harmonic transition-state theory on RPBE//rev-vdW-DF2 gives *SiH2F → *SiHF + *H over Pt(111) (remark: the saddle is mainly another motion than the bond's breaking) a log10(k1/s⁻¹), forward step, T = 200 °C of 11.8, a log10(k1/s⁻¹), forward step, T = 300 °C of 11.9, a log10(k1/s⁻¹), forward step, T = 400 °C of 11.9 and a log10 of the reverse rate constant in s⁻¹ at 300 °C, per site at unit coverages of 3.5.
r2SCAN+rVV10 gives an As atom (bonded to 3 H, and to Hf of the surface) of intact adsorbed AsH3 on bare monoclinic HfO2(001) (coverage 0.95 per nm²) (remark: the surface is metastable, as it has a lower form) a shortest As–H bond of 1.50 Å, a d_max(As–H) of 1.51 Å, an arsenic–hafnium bond distance to the surface of 2.95 Å and a perpendicular height above the outermost heavy atom of the adsorbate-free substrate of 1.7 Å.
r2SCAN on HSE06 geometries predicts that Mg on Ga's site next to a vacancy of P in zinc-blende GaP (F-43m) (charge -3, spin 1/2, about Cs symmetry, nucleus: P with 4 Ga at 2.36 to 2.38 Å, 6.27 Å from the atom with the most spin, mean of 2 alike) has a spin density integrated over the atom's Voronoi cell of 0.021 electrons.
PBEsol gives perovskite BaZrO3 with 1 Mg for Zr and 1 O vacancy in 8 formula units (lowest arrangement found, stress-free, space group Cm, pseudocubic axes a ≤ b ≤ c) (remark: not checked against measurements; functionals disagree on whether it's polar; the cell is polar, so this may be a frozen ferroelectric's response; includes local shifts around the defects) an ionic dipole moment per unit volume from formal charges of 5.1 μC cm⁻².
CCSD(T) with measured sublimation enthalpies gives the reaction Ru(CH2CHCHCH2)(PhEt)(g) + 4 CH3CH2OH(g) → Ru(s) + 4 CH3CHO(g) + 6 C2H4(g) (PhEt: ethylbenzene) an enthalpy change of the reaction at 298 K of 4.11 eV.
r2SCAN gives a Zn atom (bonded to 5 O at 2.05 to 2.35 Å) in amorphous phase of In-Ga-Zn-O with 5:1:6 cation stoichiometry (defect-free, melt-quenched sample 7) (remark: such values missed their lab check; a learned potential made the glass) a ⁶⁷Zn NMR quadrupolar coupling parameter C_Q of -6.7 MHz and an electric-field-gradient (EFG) asymmetry η of 0.81.
harmonic transition-state theory on optB88-vdW//rev-vdW-DF2 predicts that the reaction H2O* + O* → 2 OH* on Ru/Si-terminated CsCl-type RuSi(110) precovered with 14.4 Si per nm² (cell cross-section 0.97 nm^2) (remark: the same calculation in rev-vdW-DF2 missed its lab check on clean surfaces' barriers; the surface itself rearranges; an adsorbed state may be short-lived) has a log10 of the reverse rate constant in s⁻¹ at 300 °C, per site at unit coverages of 7.4.
PBEsol ΔSCF on r2SCAN+rVV10 geometries gives a Cl atom (bonded to Cl) of intact adsorbed Cl2 on clean GaAs(110) surface (at a coverage of 0.74/nm²) (remark: not checked against measurements; at best metastable, as a reacted form is lower; less sure, as electrons probably drifted into a level that the hole pulls down) a Cl 2p3/2 core-electron binding energy shift (ΔCEBE) relative to Cl bound to Cl in an isolated Cl2 molecule of -6.29 eV.